Calculated properties

TiPtS4 (P2/m) by hybrid DFT (HSE06) => calculated energy band gap 1.19 eV
BiTlO3 (R-3) by hybrid DFT (HSE06) => calculated energy band gap 1.77 eV
Sr4GeSi3O16H8 (C2) by hybrid DFT (HSE06) => calculated energy band gap 6.46 eV
PaAlO4 (I41/amd) by hybrid DFT (HSE06) => calculated energy band gap 4.64 eV
Sc5SiN5 (P4/mmm) by DFT (r2SCAN) => calculated energy band gap 0.00 eV
InN (P63mc) by hybrid DFT (HSE06) => calculated energy band gap 0.53 eV [measured: InN (phase not stated): band gap = 0.7 eV (approximate, revised value)]
Be2Zn4As3N9 (P21) by hybrid DFT (HSE06) => calculated energy band gap 3.85 eV
LaSiTe3 (R-3) by DFT (r2SCAN) => calculated energy band gap 1.46 eV
ordered Sn0.2Ge0.8 (I41/a) by DFT (r2SCAN) => calculated energy band gap 0.00 eV
Sc2YSbO7 (Cmcm) by hybrid DFT (HSE06) => calculated energy band gap 5.34 eV
Hf4Ba7O15 (I4/mmm) by hybrid DFT (HSE06) => calculated energy band gap 3.89 eV
ordered ThTe1.5Se0.5 (P21/m) by hybrid DFT (HSE06) => calculated energy band gap 0.45 eV